When TiCu₃S₄ in I4̄2m, tetragonal is calculated with optB88-vdW, the density of states within about 0.2 eV of the Fermi level is 0.916 states/eV per atom.
When ZnPdCuSn in I4̄m2, tetragonal is calculated with HSEsol, the density of states within about 0.2 eV of the Fermi level is 0.191 states/eV per atom and the mean Fermi velocity is 11.03 10⁵ m/s.
We ran HSE06 hybrid DFT on Zr₂VC₃ in Immm, orthorhombic (on the lattice of Zr2TiC3) and found that its density of states within about 0.2 eV of the Fermi level is 0.276 states/eV per atom.
We ran DFT (PBEsol) on MoVIr₂ in P4/mmm, tetragonal and found that its density of states within about 0.2 eV of the Fermi level is 0.901 states/eV per atom, its mean Fermi velocity is 4.510 10⁵ m/s, its shear modulus (Hill average) is 158.5 GPa, its Young's modulus (Hill average) is 407.9 GPa, its elastic constant C11 is 612.5 GPa and its elastic constant C12 is 93.23 GPa.
When Au₄PdSn₃ in Pmm2, orthorhombic is calculated with optPBE-vdW, the density of states within about 0.2 eV of the Fermi level is 0.437 states/eV per atom.
When Ca₄GeAs in P4/mmm, tetragonal is calculated with r²SCAN+D3(BJ), the density of states within about 0.2 eV of the Fermi level is 0.400 states/eV per atom.
We ran r2SCAN meta-GGA on NbAl₅ in Amm2, orthorhombic and found that its density of states within about 0.2 eV of the Fermi level is 0.359 states/eV per atom, its Drude plasma energy (mean over directions) is 5.265 eV and its resistivity times mean free path, ρλ (mean over directions) is 14.39 10⁻¹⁶ Ω m².
We ran r2SCAN meta-GGA on TiV₂SiC₄ in P3m1, trigonal and found that its density of states within about 0.2 eV of the Fermi level is 0.337 states/eV per atom.
We ran r²SCAN+rVV10 on Ti₆InPb in Pm3̄, cubic and found that its density of states within about 0.2 eV of the Fermi level is 1.486 states/eV per atom.
When HgWN2 in P63/mmc is calculated with LAK, the density of states within about 0.2 eV of the Fermi level is 0.397 states/eV per atom.
We ran HISS on W₇Ag in C2/m, monoclinic and found that its density of states within about 0.2 eV of the Fermi level is 0.291 states/eV per atom.
When Ta₃Ru₂In₃ in P6̄2m, hexagonal is calculated with r²SCAN+D3(BJ)+SOC, the density of states within about 0.2 eV of the Fermi level is 0.396 states/eV per atom.
We ran HSE03 on Sc₂AgIn in P4/mmm, tetragonal (at 1 GPa) and found that its density of states within about 0.2 eV of the Fermi level is 0.483 states/eV per atom and its mean Fermi velocity is 4.680 10⁵ m/s.
We ran r2SCAN meta-GGA on IrRhZnSi in F4̄3m, cubic and found that its density of states within about 0.2 eV of the Fermi level is 0.435 states/eV per atom, its mean Fermi velocity is 4.050 10⁵ m/s, its Drude plasma energy (mean over directions) is 5.147 eV and its resistivity times mean free path, ρλ (mean over directions) is 14.05 10⁻¹⁶ Ω m².
When AlZr in P3̄m1, trigonal is calculated with r2SCAN meta-GGA, the density of states within about 0.2 eV of the Fermi level is 0.606 states/eV per atom, the mean Fermi velocity is 4.885 10⁵ m/s, the Drude plasma energy (mean over directions) is 4.743 eV, the Drude plasma energy (in the basal plane) is 5.541 eV, the Drude plasma energy (along c) is 2.464 eV and the resistivity times mean free path, ρλ (mean over directions) is 12.71 10⁻¹⁶ Ω m².
We ran optB86b-vdW on Zr₂ZnGa in P4/mmm, tetragonal (on the lattice of Zr2ZnAl) and found that its density of states within about 0.2 eV of the Fermi level is 0.777 states/eV per atom and its mean Fermi velocity is 3.427 10⁵ m/s.
We ran DFT (PBEsol) on CuAg₂In in I4/mmm, tetragonal and found that its density of states within about 0.2 eV of the Fermi level is 0.299 states/eV per atom, its mean Fermi velocity is 11.80 10⁵ m/s, its elastic constant C11 is 119.0 GPa, its elastic constant C12 is 120.4 GPa, its elastic constant C13 is 101.7 GPa and its elastic constant C33 is 130.7 GPa.
We ran DFT (PBEsol) on BaIrBr₆ in R3̄m, rhombohedral and found that its density of states within about 0.2 eV of the Fermi level is 0.793 states/eV per atom, its shear modulus (Hill average) is 9.67 GPa, its Young's modulus (Hill average) is 25.70 GPa, its elastic constant C11 is 26.71 GPa, its elastic constant C12 is 17.05 GPa and its elastic constant C13 is 25.28 GPa.
When Hf2WSi6 in C222 is calculated with r2SCAN meta-GGA, the density of states within about 0.2 eV of the Fermi level is 0.212 states/eV per atom.
We ran SCAN+rVV10 on In4BSb5 in R3m and found that its density of states within about 0.2 eV of the Fermi level is 0.084 states/eV per atom.
We ran MS-PBEl on HfRhNiCu in Pmmm, orthorhombic and found that its density of states within about 0.2 eV of the Fermi level is 0.267 states/eV per atom and its mean Fermi velocity is 3.036 10⁵ m/s.
When inverse Heusler Mn₂FeAl in F4̄3m, cubic is calculated with DFT (PBEsol) (remark: doubtful), the density of states within about 0.2 eV of the Fermi level is 1.169 states/eV per atom, the mean Fermi velocity is 1.125 10⁵ m/s, the spin polarisation near the Fermi level is 91.35 %, the shear modulus (Hill average) is 81.22 GPa, the Young's modulus (Hill average) is 211.0 GPa and the elastic constant C11 is 234.3 GPa.
We ran LDA (VWN) on ZrPt₂Cu in I4/mmm, tetragonal and found that its density of states within about 0.2 eV of the Fermi level is 0.392 states/eV per atom and its mean Fermi velocity is 5.432 10⁵ m/s.
We ran HSE06 hybrid DFT on Hf4CN3 in I4/mmm and found that its density of states within about 0.2 eV of the Fermi level is 0.211 states/eV per atom.
We ran v2-sregTM on Zr₅Zn in P6̄2m, hexagonal (+2.25% shear strain between [1-100] and [11-20]) and found that its density of states within about 0.2 eV of the Fermi level is 0.953 states/eV per atom.
When Sn2GePb5 in Cmm2 (+1% biaxial strain in the (001) plane) is calculated with DFT (PBEsol), the density of states within about 0.2 eV of the Fermi level is 0.231 states/eV per atom, the energy relative to the unstrained cell is 0.843 meV/atom and the mean in-plane stress, positive in tension is 0.341 GPa.
We ran WC on ZnSc2In in Cmcm (remark: doubtful: the cells may differ in a second way, such as a distortion that only some of them made, so their differences needn't come from the stated change) and found that its density of states within about 0.2 eV of the Fermi level is 0.816 states/eV per atom.
When TiNb₂Si₂ in P4/mbm, tetragonal is calculated with r2SCAN meta-GGA, the density of states within about 0.2 eV of the Fermi level is 0.247 states/eV per atom.
We ran r2SCAN meta-GGA on WN in Pnma, orthorhombic and found that its density of states within about 0.2 eV of the Fermi level is 0.372 states/eV per atom, its shear modulus (Hill average) is 216.4 GPa, its Young's modulus (Hill average) is 543.4 GPa, its energy relative to the WC type structure is -103.6 meV/atom, its Poisson's ratio (Hill average) is 0.255 and its longitudinal speed of sound in a polycrystal is 6.407 km/s. In experiments on WN (phase not stated), the Young's modulus is 390 GPa (single crystal).
When WMoGe₂Si₂ in Cm, monoclinic is calculated with optB88-vdW, the density of states within about 0.2 eV of the Fermi level is 0.142 states/eV per atom.
When Sr₂CuZn in R3m, rhombohedral (+2.4% uniaxial strain along [11-20]) is calculated with r²SCAN+SOC, the density of states within about 0.2 eV of the Fermi level is 0.674 states/eV per atom and the mean Fermi velocity is 5.140 10⁵ m/s.
When B2 YZn in Pm3̄m, cubic (at 2 GPa) is calculated with DFT-LDA, the density of states within about 0.2 eV of the Fermi level is 1.180 states/eV per atom and the mean Fermi velocity is 2.699 10⁵ m/s.